{"compound": "diffusion of tungsten along the Σ3 (111)[1-10] symmetrical tilt grain boundary in body-centered cubic molybdenum", "method": "r²SCAN", "remark": "this method missed its lab check", "segregation energy referenced to the solute's lowest-energy site in bulk Mo (negative values favor segregation) [eV]": 0.00}